We ran transition-state theory on rev-vdW-DF2//r2SCAN+rVV10 on the reaction GeCl2(g) + Cl* → GeCl3* (insertion in a surface bond) at a surface Sn atom next to Ge on Ge(001)-(2×1)-Cl surface (2.56 nm² cell) (remark: not checked against measurements) and found that its log10 of the reaction rate per free site in s⁻¹ from the gas at 1 Torr and 300 °C is -0.2, its log10 of the reaction rate per free site in s⁻¹ from the gas at 1 Torr and 400 °C is 0.0, its log10 of the reaction rate per free site in s⁻¹ from the gas at 1 Torr and 500 °C is 0.1, its log₁₀ of the first-order rate constant for reaction from the adsorbed state, in s⁻¹, at 300 °C is 8.8, its log₁₀ of the first-order rate constant for reaction from the adsorbed state, in s⁻¹, at 400 °C is 9.3 and its log₁₀ of the first-order rate constant for reaction from the adsorbed state, in s⁻¹, at 500 °C is 9.7.
When an O atom (neighbours In at 2.09 Å (which has 5 O), In at 2.11 Å (5 O), In at 2.35 Å (6 O), In at 2.39 Å (6 O)) in amorphous indium-zinc oxide (5:1 In:Zn) (defect-free, quenched sample 2, 1 eV broadening, energy scale calibrated to ZnO's measured peak) is calculated with r2SCAN with a full core hole (remark: not checked against measurements; a learned potential made the glass), the X-ray absorption cross-section σ at O K-edge peak 1 of 2 is 1.25 Mb and the peak absorption cross section at the oxygen K edge (2nd peak out of 2) is 0.93 Mb.
When the reaction Sc(acac)3* + H* → Sc(acac)2* + Hacac* on Al/Sc-terminated Al3Sc(111) precovered with 6.9 H per nm² (2.03 nm² cell, Hacac: acetylacetone (enol), acac: acetylacetonate) is calculated with harmonic transition-state theory on r2SCAN+rVV10//rev-vdW-DF2 (remark: the same calculation in rev-vdW-DF2 missed its lab check on clean surfaces' barriers; the saddle has no imaginary mode on a rigid slab; the layer rearranges into a higher form than its reference, and a lower one may exist; the search may have missed a lower arrangement of the layer; the barrier may be too low, as DFT didn't follow the whole path; DFT didn't follow the whole path; may be too fast, as any rise to the separated fragments isn't counted), the log10 of the forward rate constant in site⁻¹ s⁻¹ at 200 °C and unit coverages is -13.1, the log10 of the forward rate constant in site⁻¹ s⁻¹ at 300 °C and unit coverages is -8.5 and the log10 of the forward rate constant in site⁻¹ s⁻¹ at 400 °C and unit coverages is -5.4.
We ran r2SCAN+rVV10//rev-vdW-DF2 on MoCl$_{4}$ adsorbed on I-precovered (5.9 nm⁻²) Si-terminated Mo$_{3}$Si(110) (1.35 nm² cell) (remark: the same calculation in rev-vdW-DF2 missed its lab check on clean surfaces; it may split as it lands; it binds differently on the clean surface) and found that its change in adsorption energy relative to the clean surface (positive = weaker binding) is 2.54 eV.
When 90° Shockley partial dislocation with an F interstitial in elemental silicon [Fd$\bar{3}$m, #227] (Burgers vector 1/6⟨112⟩, line along ⟨110⟩, glide plane (111), core structure: glide set, with the single-period reconstruction, one defect per 15.4 Å of line) is calculated with r²SCAN (remark: this method missed its lab check; the clean core has a lower form, which was corrected for), the binding energy to the dislocation (positive = attractive) at a Fermi level 0.08 eV above the VBM is 0.83 eV and the binding energy to the dislocation (positive = attractive) at a Fermi level 0.59 eV above the VBM is 1.01 eV.
When an O vacancy next to 2 substitutional N on 2 neighboring O sites, near the interface of amorphous SiO$_{2}$ on amorphous InGaZnO$_{4}$ (2.2 Å into the amorphous InGaZnO4 from interface 1) is calculated with r²SCAN (remark: one site in one model; the glass itself may hold the carrier; the same calculation in HSE06 missed its lab check), the trap energy E$_{T}$ − E$_{V}$ for the +2/+1 transition, with respect to the a-InGaZnO$_{4}$ valence band is 0.48 eV and the trap energy E$_{T}$ − E$_{V}$ for the +1/0 transition, with respect to the a-InGaZnO$_{4}$ valence band is 0.82 eV.
When one triplet O2 molecule in amorphous Y2Si2O7 is calculated with r2SCAN on r2SCAN+rVV10 geometries (remark: not checked against measurements; a learned potential made the glass; the search can miss sites where the gas takes an electron or reacts), the incorporation energy at the lowest-energy site (relative to the isolated gas species, negative if bound, median of 5 supercells) is 0.45 eV.
When O vacancy close to the GaN(0001)/Al$_{2}$SiO$_{5}$ interface (4.0 Å into the amorphous Al2SiO5 from interface 1, the Ga face, (0001), of GaN against Al2SiO5, at a site bonded to 2 Al + 1 Si) is calculated with TASK (remark: one site in one model; a nearby site is lower; a lower state of another sort isn't counted; includes a wider rearrangement of the stack; a lower structure may be missing; the same calculation in HSE06 missed its lab check), the thermodynamic charge transition level ε(+2/0) referenced to the GaN valence band maximum is 2.34 eV.
We ran r²SCAN on an O atom (bonded to 2 Ga and 2 Zn; 3.35 Å from the defect) at interstitial H (charge +1; as a hydroxyl; nearest metals Ga at 2.4 Å, Zn at 2.4 Å, Ga at 2.7 Å, Ga at 2.7 Å and Zn at 2.9 Å) in amorphous gallium-zinc oxide (1:1 Ga:Zn) (remark: not checked against measurements; a learned potential made the glass; includes a lasting rearrangement of the glass; without the cell's charged background, about 0.2 eV higher per unit of positive charge; with the core hole its sign may differ) and found that its initial-state ΔBE(O 1s) vs. the O mean in the defect-free film is 0.69 eV and its defect-induced initial-state shift in the O 1s binding energy of the same atom is -0.01 eV.
When INT3 of Si-N bond cleavage in the Si₃N₄ cluster model SiF$_{3}$-N(SiH$_{3}$)$_{2}$ by H$_{3}$PO$_{4}$ in aqueous solution (2 further explicit waters, etchant at 1 mol/L, associative path; at this point: adduct) is calculated with ωB97M-V/SMD//B3LYP-D4, the Si-N Wiberg bond order (bond to the leaving group) is 0.46, the intrinsic atomic orbital (IAO) charge on the Si center is 2.00 e, the IAO atomic charge on the departing N atom is -1.11 e and the Wiberg bond index of the newly formed Si–O bond is 0.71.
When the band of the bend of OH bonded to Ti (mixed with the torsion of OH bonded to Ti; the 3rd highest in wavenumber of 4 such; 2 modes per cell) on anatase TiO$_{2}$(001) surface carrying 4.7 terminal OH groups per nm² (1.3 nm² cell) is calculated with r2SCAN+rVV10 (remark: such values missed their lab check in r2SCAN+rVV10; the real surface's full reconstruction is left out), the lowest harmonic frequency in the band is 750 cm-1 and the harmonic vibrational frequency of the band's highest mode is 759 cm-1.
We ran BEEF-vdW on rescaled rev-vdW-DF2 geometries on inward migration of N at the Si-terminated t-WSi$_{2}$(112) surface (the most weakly bound atom of an adsorbed layer of 9.7 N atoms/nm² (8 per cell), with the others left on the surface, from its most stable site up to 2.15 Å deep to that 2.15 to 4.3 Å deep) (remark: not checked against measurements; the layer reconstructs the surface, and other reconstructions may be lower) and found that its overall energy barrier without zero-point correction is 3.14 eV.